{"compound": "orthorhombic CsO₃Cl (100) surface", "space_group": "Pmn2₁, No. 31", "system": "slab thickness = 16.4 Å", "method": "DFT-PBE", "⟨dNN⟩ [Å]": 1.850, "film thickness (nucleus to nucleus) [Å]": 15.18, "minimum interatomic distance [Å]": 1.506}
{"compound": "rhombohedral AlGaO₃ (112̄0) surface", "space_group": "R3c, No. 161", "system": "slab thickness = 4.9 Å", "method": "DFT-PBEsol", "⟨dNN⟩ [Å]": 1.835, "film thickness (nucleus to nucleus) [Å]": 4.261, "minimum interatomic distance [Å]": 1.758}
{"compound": "orthorhombic Ca₂MgPtPd (100) surface", "space_group": "Imm2, No. 44", "system": "slab thickness = 4.3 Å", "method": "DFT-PBE", "⟨dNN⟩ [Å]": 2.701, "film thickness (nucleus to nucleus) [Å]": 3.330, "minimum interatomic distance [Å]": 2.546}
{"compound": "orthorhombic GeSi₂C₂Sn (100) surface", "space_group": "Imm2, No. 44", "system": "slab thickness = 9.3 Å", "method": "DFT-PBEsol", "⟨dNN⟩ [Å]": 2.012, "film thickness (nucleus to nucleus) [Å]": 8.125, "minimum interatomic distance [Å]": 1.768}